{"formula": "Pd5 adsorbed on single-layer 1T-HfS2", "case": "lowest form found, unreacted with the surface", "xc": "rev-vdW-DF2", "remark": "the same calculation in r2SCAN+rVV10 missed its lab check; rests on an intact structure that is metastable against reacting with the surface", "reaction energy for dissociation into adsorbed fragments of 3 and 2 atoms [eV]": 0.00}
{"formula": "bare Cu(110)", "case": "ordered monolayer of the amine C4H11N (R-NH2 → RNH2*, R = butyl), 5.58 molecules per nm², 1 per cell", "xc": "optB88-vdW on rev-vdW-DF2 geometries", "remark": "this kind of calculation missed its lab check; such changes were mostly too negative; noisy by about 0.05 eV; a thicker slab binds a little more weakly", "work function shift relative to the uncoated surface [eV]": -2.71}